Computed values

hybrid DFT (HSE06) gives Al7BSb8 (space group Imm2, #44) an effective mass of electrons of 0.19 mₑ.
r²SCAN+D3(BJ) predicts that a C-on-Ge substitution in pyrite-type GeN2 (space group Pa-3, #205) (on 1 of 16 sublattice sites) has a substitution energy E_sub of 5.88 eV.
hybrid DFT (HSE06) gives the (010) surface of TaNi4Ga (space group C2/m, #12) (film thickness 15.5 Å) (remark: doubtful: it includes the strain energy of another functional's geometry) a γ_surf of 2.37 J m⁻².
HSE06+D3(BJ) predicts that TaSn3S4Se4 (space group Pm, #6) has a calculated VBM–CBM gap of 0.00 eV.
rVV10 gives a sheet of CoTeMoO6 (space group P21212) (1 layer) (remark: not the ground state) a magnetic moment per atom of 0.33 μB/atom.
HLE17 gives TiVO4 (space group I-4m2, #119) a magnetic moment per atom of 0.17 μB/atom.
PET-OMAD-S (machine-learned potential) gives SrGa5 (space group P6/mmm) a C44 of 21.02 GPa, a ν_VRH of 0.304, a polycrystalline P-wave velocity of 3.516 km s⁻¹, an isotropic aggregate V_S of 1.866 km s⁻¹ and a Debye temperature Θ_D from the average sound velocity of 227.3 K.
DFT (PBEsol) gives the (100) surface of Mg4NiO5 (space group C2/m, #12) (film thickness 17.1 Å) a magnetic moment per atom of 0.20 μB/atom.
PET-OMat-S (machine-learned potential) predicts that NbVCo2 (space group P4/mmm, #123) has a C44 of 85.38 GPa, a ν_VRH of 0.329, a polycrystalline P-wave velocity of 5.709 km s⁻¹, an isotropic aggregate V_S of 2.885 km s⁻¹ and a Debye temperature Θ_D from the average sound velocity of 407.9 K.
DFT (r2SCAN) predicts that a thin film exposing the (100) face of Co2N (roughly 8 Å in thickness, outermost Co sites occupied by Ir) has a work function of 5.26 eV.
HSE12s predicts that the (100) surface of CaZn3Ge2 (space group C2/m) (7.2 Å film) has a density of states within about 0.2 eV of the Fermi energy of 0.217 states/eV per atom.
r²SCAN+D3(BJ)-ATM gives neutral antisite Y on the Nb sublattice in Y2Nb2C3 (space group P-1, #2) (periodic cell with 35 atoms) a density of states within about 0.4 eV of the Fermi energy of 0.410 states/eV per atom.